Formula, Symmetry, Case, Theory, Remark, Density of states within about 0.4 eV of the Fermi level [states/eV per atom]
GaInZnMg6, "P-62c, No. 190", -, MS2, -, 0.388
La7Bi3N2, I4/mmm, "neutral La vacancy (site 3 of 3), 24-atom cell", N12, -, 0.969
La5Si3O, "Fmmm, No. 69", "fluorine substituting for oxygen, 1 of 4 replaced", DFT-HSE06, "doubtful: the cells may differ in a second way, such as a distortion that only some of them made, so their differences needn't come from the stated change", 0.658
AuRhHf4, "P4/mmm, No. 123", "neutral rhodium-site vacancy, supercell of 24 atoms", DFT-HSE06, -, 0.446